Fe7Co2 (P-3m1) by optPBE-vdW → magnetic moment 2.26 μB per atom
V4InC2As (P-6m2), (11-20) surface plane, 7.6 Å thin film by rev-vdW-DF2 → density of states within about 0.2 eV of the Fermi level 0.879 states/eV per atom
Cd4Sn5GeO16 (P-1), neutral Cd vacancy defect (v_Cd) (site 2 of 2), supercell size: 26 atoms by optB88-vdW (remark: doubtful) → calculated widest gap near the Fermi level 0.923 eV
CaPdSeO6 (P312), (11-20) surface plane, 7.5 Å thin film by HISS (remark: doubtful: it includes the strain energy of another functional's geometry) → surface energy 1.47 J/m²
HfPo (P6_3/mmc), (11-20) surface plane, 3.7 Å thin film by r2SCAN+SOC (remark: doubtful: it includes the strain energy of another functional's geometry) → surface energy 0.57 J/m²
Ti6CO2 (Pnnm), (0 0 1) surface plane, 8.9 Å thin film by HISS → density of states within about 0.2 eV of the Fermi level 0.461 states/eV per atom
Ir8Co (I4/mmm), (100) surface, 16.1 Å film by DFT (r2SCAN) (remark: doubtful) → surface energy 2.91 J/m²
Au6In3Sb2 (P21/c) by TM → density of states within about 0.4 eV of the Fermi level 0.335 states/eV per atom
Ti3VC2P2 (P3m1), W substituting for V, 1 in 4 by r2SCAN+rVV10 → substitution energy 0.62 eV
OsCd2C6N6 (P-31m), S replacing N (S_N), 1 out of 18 by hybrid DFT (HSE06) (remark: doubtful: it includes the strain energy of another functional's geometry) → substitution energy 2.46 eV
Cd3SeTe2 (P-4m2), I substituting for Te (site 2 of 3), 1 in 8 by hybrid DFT (HSE06) → calculated widest gap near the Fermi level 1.081 eV, calculated gap between filled and empty levels 0.000 eV
BiSeBr (P3m1), sheet, layer count 2 by r2SCAN+D3(BJ) → cleavage energy 0.26 J/m²